Computed values

According to PBEsol on r2SCAN+rVV10 geometries, SrTiO₃ in the perovskite structure with 4 Bi and 4 Sc substituting for Sr and Ti, respectively, per 8 f.u. (disorder modeled by one SQS, zero external stress, Cc space group, a ≤ b ≤ c in pseudocubic notation) (remark: not checked against measurements) has a mean Born effective charge of Sr along a of 2.56 e, a mean Born effective charge of Sr along b of 2.75 e, a mean Born effective charge of Sr along c of 2.75 e, a mean Born effective charge of Bi along a of 4.78 e, a mean Born effective charge of Bi along b of 4.24 e and a mean Born effective charge of Bi along c of 4.24 e.
According to PBEsol on r2SCAN+rVV10 geometries, a perovskite cell of 8 SrTiO₃ units with 4 of its strontium atoms replaced by barium (one quasi-random cell, (111) film at 0% biaxial strain, space group Cc, pseudocubic axes a ≤ b ≤ c) (remark: not checked against measurements; for one orientation of the dopants) has a mean Born effective charge of Sr along a of 2.58 e, a mean Born effective charge of Sr along b of 2.59 e, a mean Born effective charge of Sr along c of 2.59 e, a mean Born effective charge of Ba along a of 2.77 e, a mean Born effective charge of Ba along b of 2.77 e and a mean Born effective charge of Ba along c of 2.77 e.